Computed values

## barium triselenide [P$\bar{4}$2$_1$m], +1.2% strain applied along the [100] axis
r2SCAN results
energy relative to the unstrained cell: 0.450 meV/atom
uniaxial stress, positive in tension: 0.407 GPa

## Zn$_3$TeN$_4$ [I$\bar{4}$2m]
PBEsol results
volume: 12.5 Å³ per atom

## EuMoCoP$_2$ [I$\bar{4}$m2]
PBEsol results
remark: without LO-TO splitting
top optical phonon: 440 cm⁻¹

## Rh3CuAl2 [P4/mmm]
r2SCAN results
resistivity times mean free path, ρλ (along c): 16.60 10⁻¹⁶ Ω m²

## Ti$_4$WMo$_3$C$_4$ [R3m]
BEEF-vdW results
energy of formation: -0.39 eV per atom

## Cu$_2$ZnCl$_4$ [P$\bar{4}$2m]
PBEsol0 results
calculated smallest direct gap: 3.758 eV

## Hf$_2$ZrTiS$_8$ [Pm]
GLLB-SC results
calculated band gap: 1.38 eV

## CoNiTe$_2$O$_2$ [P4mm], biaxial ε$_∥$ = +1.2%, (001) plane
PBEsol+SOC results
calculated band gap: 0.00 eV

## NiGa [Cmcm]
HISS results
lowest optical phonon at the zone centre (negative if imaginary): 61.48 cm⁻¹

## NiGaO$_3$ [P6$_3$/mmc], biaxial ε$_∥$ = -0.5%, (11$\bar{2}$0) plane
PBEsol results
lattice constant a: 3.126 Å
lattice constant c: 11.54 Å
density: 5.971 g/cm³
mean distance to the nearest neighbour: 1.918 Å
shortest distance from O to its first shell of neighbours: 1.809 Å
longest distance from O to its first shell of neighbours: 2.018 Å

## Hg$_2$MnZnS$_2$Se$_2$ [P1], biaxial ε$_∥$ = +1.5%, (001) plane
MACE-MPA-0 (machine-learned potential) results
volume: 26.1 Å³ per atom

## CaMg2P2 [P-3m1], -2.4% uniaxial strain along [0001]
r2SCAN results
lattice constant a: 4.247 Å
lattice constant c: 6.785 Å
density: 2.360 g/cm³
mean distance to the nearest neighbour: 2.650 Å
shortest distance from Ca to its first shell of neighbours: 2.990 Å
longest distance from Ca to its first shell of neighbours: 2.990 Å

## ScPt2In [P4/mmm]
PET-OMAD-S (machine-learned potential) results
volume: 17.3 Å³ per atom

## ε-Cu$_3$Sn [Pmmn], shear strain of +1.5% between the [010] and [100] directions
MACE-MPA-0 (machine-learned potential) results
lowest optical phonon at the zone centre (negative if imaginary): 82.83 cm⁻¹

## Sr$_3$PBr$_3$ [Pm$\bar{3}$m]
PET-OMAD-S+D3(BJ) (machine-learned potential) results
bulk modulus: 39 GPa

## HfMo$_3$ [P4/mmm]
OFR2 results
density of states within about 0.2 eV of the Fermi level: 0.740 states/eV per atom
mean Fermi velocity: 6.049 10⁵ m/s